First-principles data

rhombohedral Cl₆KPb₂Tl (R3, No. 146), +1% biaxial strain parallel to (10-10); DFT (PBEsol); E_strain: 0.408 meV per atom; half-trace of the in-plane stress tensor (compression negative): 0.198 GPa